Y2Mn2GaSi (space group P4mm), double counting: fixed, kelvin: 600 by PBEsol+DMFT at 600 K with a fixed double counting, paramagnetic -> gap in the paramagnetic DMFT spectral function 0.0 eV, maximum persistent local magnetic moment along one axis in the paramagnetic state (DMFT) 3.3 μ_B, max. local √⟨m_z²⟩ (DMFT) 3.50 μ_B